Calculated properties

DFT-r2SCAN predicts that orthorhombic ScPd$_2$Zn$_{10}$ in #69 has a formation energy of -0.28 eV per atom.

DFT-r2SCAN gives tetragonal Rh$_2$CuZn$_3$ in #123 a formation energy of -0.36 eV per atom.